Sr2SiO4 (Fddd), (0 1 0) surface, 10.2 Å slab | HSE06 | ionization energy 5.82 eV
Ta8Ir (I4/mmm), neutral Ir-on-Ta antisite (14-fold site), 27-atom cell | r2SCAN | mean outward shift of the defect site's first shell of neighbours -0.001 Å | largest shift of a host atom 0.176 Å
Sc3C (R-3m), (11-20) surface, 6.5 Å slab | r2SCAN | surface energy 1.53 J/m2
HfGeO4 (P4/nbm) | PBEsol | elastic constant C33 483.6 GPa | elastic constant C44 47.91 GPa | Poisson's ratio (Hill average) 0.353 | longitudinal speed of sound in a polycrystal 6.341 km/s | transverse speed of sound in a polycrystal 3.023 km/s | elastic Debye temperature 467.6 K
NiCo3 (Pm-3m) | LDA+SOC | density of states within about 0.2 eV of the Fermi level 1.136 states/eV per atom | largest spin moment on one atom 1.577 μB | largest orbital moment on one atom, in size 0.069 μB
FeRu2Nb (P4/mmm), (1 1 0) surface, 8.8 Å slab | r2SCAN | computed band gap 0.00 eV
Al3Ag (P4/nmm), (1 0 0) surface, 5.7 Å slab | r2SCAN | mean distance to the nearest neighbour 2.705 Å | distance between the film's outermost nuclei 4.723 Å | shortest distance between two atoms 2.669 Å
Nb3Si2 (P4/mbm), point defect Rh(Si), substituted fraction x = 1/12 | SevenNet-0 (machine-learned potential) | substitution energy 1.02 eV